DFT results

Formula; Symmetry; Method; Result
AgInSeS; I212121; r2SCAN+rVV10; "mean phonon frequency ⟨ω⟩ for Ag atoms 69 cm-1; mean phonon frequency ⟨ω⟩ for In atoms 123 cm-1; mean phonon frequency ⟨ω⟩ for Se atoms 149 cm-1; mean phonon frequency ⟨ω⟩ for S atoms 249 cm-1"
InSe; Pnnm, no. 58; r2SCAN+rVV10; "mean phonon frequency ⟨ω⟩ for In atoms 110 cm-1; mean phonon frequency ⟨ω⟩ for Se atoms 141 cm-1"
PtV; P4/mmm, no. 123; r²SCAN; "mean phonon frequency ⟨ω⟩ for V atoms 217 cm-1; mean phonon frequency ⟨ω⟩ for Pt atoms 128 cm-1"
FeWSi; F-43m, no. 216; r²SCAN; "DOS-weighted average phonon frequency ωav 273 cm-1; Debye characteristic temperature from the first moment of the phonon spectrum 523 K; largest phonon band gap 56 cm-1; ZPVE 50.7 meV per atom; constant-volume specific heat capacity at 298 K 0.239 kJ/(kg K)"